Computed values

BeMg2TeSeS in Cm; r²SCAN; average volume per atom: 24.0 Å^3/atom